DFT results

amorphous HfO2 with 6.7 OH per nm², reaction Hf(NMe2)4 → HfC8H24N4(H)* (in which the surface's O-H bond parts, with what it took from the surface in brackets; Hf(NMe2)4 = tetrakis(dimethylamido)hafnium) at a full inhibitor layer of isopropanol (bound by iPrOH + OH* → C3H7O* + H2O; 5.0 per nm²), 1.19 nm² cell
functional: r²SCAN+rVV10
remark: one patch of a glass that a learned potential made
length of the reacting N–H bond in the transition-state structure: 1.31 Å
length of the reacting O–H bond in the transition-state structure: 1.27 Å

amorphous SiO$_{2}$ with 4.1 OH/nm², reaction Ir(MeCp)(chd) → Ir(MeCp)* + chd (Ir(MeCp)(chd) = (1,3-cyclohexadiene)(methylcyclopentadienyl)iridium), cell footprint 1.45 nm², gas pressure set to 10 Pa
functional: transition-state theory on optB88-vdW//r²SCAN+rVV10
remark: r2SCAN+rVV10 missed its lab check on sticking probabilities; one patch of a glass that a learned potential made; the products lie above the transition state; the slab has a lower form; with estimated vibrations
log10 of the rate constant from the adsorbed state in s⁻¹ at 250 °C: -5.7